Simulation summary

gamma-indium monoselenide in R3m, iridium-on-indium substitution (site 2 of 2), 1 in 14 by DFT-LDA (remark: doubtful: the moment doesn't fit the electron count, so bands are partly filled on this k-mesh) -> total spin moment per cell 0.792 μB, largest single-site spin moment (m_max) 0.367 μB
GaSrF5 in C2/c, oxygen-on-fluorine substitution (site 3 of 3), 1 in 20 by r²SCAN+D3(BJ) -> total spin moment per cell 1 μB, largest single-site spin moment (m_max) 0.832 μB
Ga7P4Sb3 in Cm, neutral vacant antimony site (site 2 of 3), 42-atom cell by GGA-PBEsol (remark: doubtful) -> total spin moment per cell 0.238 μB, largest single-site spin moment (m_max) 0.021 μB
LaSe2 (lanthanum diselenide) in P21/c, bismuth-on-selenium substitution (next to 1 Se), 1 in 16 by r²SCANh (remark: doubtful) -> total spin moment per cell 0.500 μB, largest single-site spin moment (m_max) 0.153 μB
FeLiSi2O6 in C2/c, manganese-on-iron substitution, 1 in 4 by mBEEF (remark: not the ground state) -> total spin moment per cell 19 μB, largest single-site spin moment (m_max) 4.192 μB
Na2IrF6 (sodium hexafluoroiridate(IV)) in P-31m, neutral vacant sodium site, 27-atom cell by r2SCAN meta-GGA -> total spin moment per cell 4 μB, largest single-site spin moment (m_max) 0.745 μB
CoIr2W in Amm2, copper-on-iridium substitution (site 3 of 3), 1 in 16 by r2SCAN meta-GGA (remark: doubtful) -> total spin moment per cell 9.137 μB
TaLi7O6 in R3, cobalt-on-lithium substitution (site 1 of 3), 1 in 14 by LDA+U -> total spin moment per cell 2 μB, largest single-site spin moment (m_max) 1.880 μB